Calculated properties

formula, space group, theory, calculated band gap [eV]
WReTeSe3, No. 31, hybrid DFT (HSE06), 0.00